Calculated properties

SnGe in I2_12_12_1, (001) in-plane biaxial strain of -2.4%; PBEsol; largest Sn–ligand distance in the first coordination shell 2.765 angstrom; lattice strain perpendicular to the (001) planes 2.213 %
TaNb3 in Fm-3m, +2% (001) biaxial strain, out-of-plane dimension fixed; PBEsol; avg. NN distance rNN 2.872 angstrom; shortest Nb–neighbor distance in the first coordination shell 2.872 angstrom; largest Nb–ligand distance in the first coordination shell 2.872 angstrom
CuNbO3 in R-3c; PBE; bulk elastic modulus 208 GPa
GaB3P4 in Cm; PET-MAD-S 1.6 (machine-learned potential); volume per atom 13.5 A^3/atom
SnGeS4, sheet, at the lattice parameters of SnGeSe4; HSE06; computed direct band gap 1.994 eV
B2 ZrRu in Pm-3m, at 10 GPa; LDA+SOC; electronic DOS in a window of about ±0.2 eV centered on the Fermi energy 0.303 states/eV per atom; average Fermi velocity 6.742 10⁵ m/s
NaTl in Fd-3m; SevenNet-l3i5 (machine-learned potential); formation enthalpy -0.13 eV/atom [experimental value: formation enthalpy = -37.6 kJ/mol (B32)]
MoW3S8, sheet; HSEsol; conduction band minimum below the vacuum level 3.81 eV
Co4NiSi10 in I4/m, (001) in-plane biaxial strain of -0.75%; PET-OMat-S (machine-learned potential); volume per atom 12.8 A^3/atom
AlGaP2 in P-4m2, under uniaxial strain of -2.25% in the [110] direction; PBEsol; lowest Γ-point phonon frequency excluding acoustic modes (imaginary reported as negative) 114.2 cm⁻¹
PbCdSe2 in P4/mmm; PBEsol; length of lattice vector a 4.161 angstrom; c-axis lattice parameter 5.864 angstrom; D_calc 7.809 g/cc; avg. NN distance rNN 2.932 angstrom
Mn4SeTe3 in Pmm2, sheared by +5.4% between the [100] and [001] axes; vdW-DF-cx; largest local spin magnetic moment μ_spin 3.816 Bohr magnetons